DFT results

When a V$_{In}$ center in bixbyite indium sesquioxide (Ia$\bar{3}$) (charge 0, spin 1/2, on the In site with 6 O at a mean 2.19 Å, about C2 symmetry, nucleus: In with 6 O at 2.11 to 2.22 Å, 4.83 Å from the atom with the most spin, mean of 2 alike) is calculated with r²SCAN on HSE06 geometries (remark: the isotropic part lacks core polarization), the isotropic ¹¹⁵In hyperfine coupling a is -4.02 MHz and the axial ¹¹⁵In hyperfine coupling b (A∥ = a + 2b) is 0.80 MHz.